Simulation summary

Within DFT (r2SCAN), an interstitial magnesium atom (Mg_{i}) in YZr3N4 [Pm-3m] is found to have a volume that one added Mg atom takes up of 18.3 Å³ and a change of the cell's net moment with one Mg atom added of 0.00 μB.

Interstitial Mg in Zr3N4 [Pnma] was studied in DFT (r2SCAN), where its volume that one added Mg atom takes up equals 10.9 Å³ and its change of the cell's net moment with one Mg atom added equals 0.00 μB.

Interstitial Mg in AgTaO3 [R-3c] was studied in DFT (r2SCAN), where its volume that one added Mg atom takes up equals 14.9 Å³ and its change of the cell's net moment with one Mg atom added equals 0.00 μB.